Calculated properties

## Q³ α-cristobalite SiO2(101) surface (4.9 SiOH nm⁻²), band of the O-H stretch of hydrogen-bonded OH bonded to Si (mixed with the O-H stretch of weakly hydrogen-bonded OH bonded to Hf and Si; the higher in wavenumber of 2 such; one mode per cell) at the reacting site after the step O-HfCl3* + glycol → O-HfCl2(OCH2CH2OH)* + HCl (earlier: HfCl4 binds at O-H and loses Cl as HCl), 1.6 nm² cell
DFT-PBEsol results
remark: not checked against measurements; another conformer than in r2SCAN+rVV10; the product may have lower forms
IR intensity per cell with the field normal to the surface: 280 km/mol